When cubic Ag9NTe3 in Pm-3m, cubic is calculated with PET-MAD-S 1.6 (machine-learned potential), the volume is 21.2 Å³/atom.

When tetragonal MgNa2SiSe4 in I-42m, tetragonal is calculated with r²SCAN, the mean electron effective mass is 0.27 m_e.